Simulation summary

r2SCAN with a full core hole run on amorphous In-Zn oxide (In:Zn = 1:5), O atom (neighbours Zn at 1.88 Å (which has 4 O), Zn at 1.93 Å (4 O), In at 2.07 Å (5 O); 3.32 Å from the defect) at an O vacancy (charge 0; the missing O was bonded to 3 In; nearest metals In at 1.8 Å, In at 1.9 Å, In at 2.3 Å, Zn at 3.1 Å and Zn at 3.2 Å), 1 eV broadening, energy scale calibrated to ZnO's measured peak (remark: such values missed their lab check; a learned potential made the glass) finished: E_peak (O K-edge XAS, peak 5 of 5) = 546.9 eV
r2SCAN with half a core hole run on amorphous In-Ga-Zn-O (In:Ga:Zn = 3:1:1), O atom (neighbours Ga at 1.93 Å (which has 5 O), Zn at 2.08 Å (5 O), In at 2.18 Å (6 O), In at 2.34 Å (6 O)), undefected host, quenched structure no. 7, broadening width 1 eV, energies corrected to reproduce the experimental peak in ZnO (remark: such values missed their lab check; a learned potential made the glass) finished: E_peak (O K-edge XAS, peak 5 of 5) = 545.2 eV
r2SCAN with a full core hole run on amorphous In-Ga-Zn-O (In:Ga:Zn = 2:3:1), O atom (neighbours Zn at 1.91 Å (which has 4 O), In at 2.09 Å (5 O), In at 2.11 Å (5 O); 2.46 Å from the defect) at an O vacancy (charge 0; the missing O was bonded to 2 In and 1 Ga; nearest metals Ga at 1.5 Å, In at 1.7 Å, In at 2.5 Å, Ga at 2.8 Å and Zn at 3.1 Å), broadening width 1 eV, energies corrected to reproduce the experimental peak in ZnO (remark: such values missed their lab check; a learned potential made the glass) finished: E_peak (O K-edge XAS, peak 5 of 5) = 547.2 eV
r2SCAN with half a core hole run on amorphous In-Ga-Zn-O (In:Ga:Zn = 1:1:2), O atom (neighbours Zn at 1.96 Å (which has 4 O), Zn at 2.04 Å (4 O), In at 2.15 Å (6 O), In at 2.15 Å (5 O)), undefected host, quenched structure no. 6, broadening width 1 eV, energies corrected to reproduce the experimental peak in ZnO (remark: such values missed their lab check; a learned potential made the glass) finished: E_peak (O K-edge XAS, peak 5 of 5) = 545.2 eV
r2SCAN with a full core hole run on In-Zn-O in the amorphous phase (In:Zn at. ratio 1:3), O atom (neighbours Zn at 1.93 Å (which has 4 O), In at 2.07 Å (6 O), In at 2.12 Å (6 O)), undefected host, quenched structure no. 5, broadening width 1 eV, energies corrected to reproduce the experimental peak in ZnO (remark: such values missed their lab check; a learned potential made the glass) finished: E_peak (O K-edge XAS, peak 5 of 5) = 545.1 eV
r2SCAN with half a core hole run on In-Ga-O in the amorphous phase (In:Ga at. ratio 1:2), O atom (neighbours Ga at 1.86 Å (which has 4 O), Ga at 1.86 Å (4 O), In at 2.19 Å (5 O); 3.72 Å from the defect) at an O vacancy (charge 0; the missing O was bonded to 1 In and 2 Ga; nearest metals Ga at 1.6 Å, In at 1.7 Å, Ga at 1.9 Å, Ga at 3.0 Å and Ga at 3.4 Å), broadening width 1 eV, energies corrected to reproduce the experimental peak in ZnO (remark: such values missed their lab check; a learned potential made the glass) finished: E_peak (O K-edge XAS, peak 5 of 5) = 545.7 eV
LAK with a full core hole on r2SCAN geometries run on amorphous In-Ga-Zn oxide (In:Ga:Zn = 1:3:6), O atom (neighbours Zn at 1.87 Å (which has 4 O), Zn at 1.91 Å (4 O), Zn at 1.92 Å (4 O)), defect-free, quenched sample 7, 1 eV broadening, energy scale calibrated to ZnO's measured peak (remark: such values missed their lab check; a learned potential made the glass) finished: E_peak (O K-edge XAS, peak 5 of 6) = 543.5 eV, E_peak (O K-edge XAS, peak 6 of 6) = 545.5 eV
r2SCAN with half a core hole run on Ga-Zn-O in the amorphous phase (Ga:Zn at. ratio 1:2), O atom (neighbours Ga at 1.80 Å (which has 4 O), Ga at 1.84 Å (5 O), Zn at 2.01 Å (4 O)), undefected host, quenched structure no. 4, broadening width 1 eV, energies corrected to reproduce the experimental peak in ZnO (remark: such values missed their lab check; a learned potential made the glass) finished: E_peak (O K-edge XAS, peak 5 of 5) = 543.7 eV
r2SCAN with half a core hole run on amorphous InGaZnO4 generated with a cooling rate of 3 K/ps, O atom (neighbours Ga at 1.87 Å (which has 4 O), Ga at 1.95 Å (6 O), In at 2.07 Å (5 O)), undefected host, quenched structure no. 5, broadening width 1 eV, energies corrected to reproduce the experimental peak in ZnO (remark: such values missed their lab check; a learned potential made the glass) finished: E_peak (O K-edge XAS, peak 5 of 5) = 546.7 eV
LAK with a full core hole on r2SCAN geometries run on Ga-Zn-O in the amorphous phase (Ga:Zn at. ratio 1:5), O atom (neighbours Ga at 1.80 Å (which has 3 O), Zn at 2.06 Å (4 O), Zn at 2.11 Å (4 O), Zn at 2.16 Å (4 O); 2.41 Å from the defect) at an O vacancy (charge +2; the missing O was bonded to 2 Ga and 1 Zn; nearest metals Ga at 1.9 Å, Zn at 2.2 Å, Zn at 3.3 Å, Zn at 3.5 Å and Zn at 3.5 Å), broadening width 1 eV, energies corrected to reproduce the experimental peak in ZnO (remark: such values missed their lab check; a learned potential made the glass; includes a lasting rearrangement of the glass) finished: E_peak (O K-edge XAS, peak 5 of 5) = 544.7 eV